Calculated properties

crystal	symmetry	system	theory	remark	result
Zr6FeNi	Fmmm, No. 69	-	PBEsol	-	net magnetic moment μ 0.0 Bohr magnetons per atom
Ca9In4	I4/m	(101) surface, 4.9 Å film	LDA	doubtful: it includes the strain energy of another functional's geometry	surface energy σ 0.7 J/m²
Mn2Fe2Ni2Pd	Imm2, No. 44	-	MACE-MPA-0 (machine-learned potential)	-	formation energy per atom 0.0 eV atom⁻¹
TiNb2CN2	I4/mmm, No. 139	(110)-oriented surface, film thickness 6.5 Å	r2SCAN	-	surface energy σ 1.6 J/m²
Ga4Se3S	Cm	-	r2SCAN+D3(BJ)	-	calculated density 4.782 g/cm^3; mean nearest-neighbor separation 2.406 Å; unit-cell edge length a 16.09 Å; lattice parameter b 3.714 Å; lattice parameter c 6.424 Å; lattice parameter β (conventional cell) 97.56 degrees
InAl7PAs7	Cm, No. 8	neutral As-site vacancy (V(As)) (site 4 of 5), 32-atom simulation cell	PBEsol+D3(BJ)	doubtful	total spin magnetic moment of the cell 0.058 μB; maximum local spin moment 0.003 μB
tetragonal Rb2KInF6	-	Pb incorporated on the In sublattice (Pb(In)), site fraction 1/4	HSE06	-	calculated largest E_g near the Fermi energy 3.276 eV; calculated electronic gap between occupied and empty levels 1.468 eV; total spin magnetic moment of the cell 1 μB; maximum local spin moment 0.253 μB
K2AuI5	C2/m, No. 12	-	PBEsol	doubtful	CBM effective mass 0.10 m₀
Co4Pt5Cu	P4/mmm, No. 123	Fe incorporated on the Co sublattice (Fe(Co)) (site 2 of 2), 12.5% Fe doping	r2SCAN-L	-	density of states within about 0.4 eV of the Fermi energy 0.852 states/eV per atom; spin polarization ratio near the Fermi energy -52.54 %; total spin magnetic moment of the cell 19.77 μB; maximum local spin moment 3.134 μB
BaSr3Cu2	C2/m, No. 12	Pd incorporated on the Cu sublattice (Pd(Cu)) (site 2 of 2), site fraction 1/12	HSE06	-	density of states within about 0.4 eV of the Fermi energy 0.710 states/eV per atom
GaAl3As2Sb2	P3m1	(11-20) surface, 4.2 Å film	PBEsol	-	conduction band minimum below the vacuum level 3.8 eV
K3ZrNb2O9	P-3m1	-	HSE06	-	density of states within about 0.4 eV of the Fermi energy 0.336 states/eV per atom
Sr2MgAu4Ge3	P-4m2	Ag substituting for Au (site 1 of 3), 1 in 16	HSE06	-	ΔE_sub 0.3 eV
ScHfTi2Sb2	I4mm, No. 107	(100)-oriented surface, film thickness 3.9 Å	r2SCAN	-	calculated energy band gap 0.0 eV
ScNi	-	(110) film, about 9 Å thick	HSE06	-	calculated energy band gap 0.0 eV
ilmenite CdSnO3	R-3, No. 148	Ta incorporated on the Cd sublattice (Ta(Cd)), site fraction 1/8	r2SCAN-L	-	ΔE_sub -1.3 eV